DFT results

| Crystal | Space group | Method | Heat of formation [eV/atom] |
|---|---|---|---|
| NbAgGe2 | P4/nmm | PET-MAD-S 1.6 (machine-learned potential) | -0.12 |
| HfZrTi2C2N2 | C2/m | DFT-PBEsol | -1.39 |